Simulation summary

Compound, Space group, System, Theory, Co solution enthalpy [eV], Heat of solution of cobalt at its solubility limit [eV], Co impurity relaxation volume Ω_rel [Å^3]
Zr4AlC3, "P63/mmc, #194", Co in dilute solid solution, DFT-r2SCAN, 1.42, 1.93, -2.6
MoRu3, "P63/mmc, #194", Co in dilute solid solution, DFT-r2SCAN, 0.33, 0.33, -2.7
Hf6C5N, "C2/m, #12", Co in dilute solid solution, DFT-r2SCAN, 3.09, 3.26, 7.7